Simulation summary

crystal & method & remark & migration barrier of the pair of substitutional Ga and a vacancy on Al sites (along [-111]) [eV] & migration barrier of the pair of substitutional Ga and a vacancy on Al sites (along [1-45]) [eV] \\
\hline
migration of Ga atoms along the symmetric Σ7 [$\bar{1}$11] tilt grain boundary on the (321) plane in fcc Al & PBEsol & the same calculation in r2SCAN missed its lab check & 0.54 & 0.54 \\